DFT results

r²SCAN gives GdZr2F11 [Ibam] an electrons per atom (filled shells, Gd 5d) of 0.9, a band centre from the valence band top (filled shells, Gd 5d) of -2.36 eV, an electrons per atom (filled shells, Gd 4f) of 7.0, a band centre from the valence band top (filled shells, Gd 4f) of -0.61 eV, an electrons per atom (filled shells, Zr 4d) of 1.4 and a band centre from the valence band top (filled shells, Zr 4d) of -2.92 eV.